DFT results

## MnPt8 (space group I4/mmm), neutral Mn-on-Pt antisite (next to 2 Mn and 10 Pt), 27-atom cell
r2SCAN meta-GGA results
N(E) within ~0.4 eV of EF: 0.915 states/eV per atom
spin polarization around the Fermi energy: 19.58 %
largest single-site spin moment (m_max): 4.149 μ_B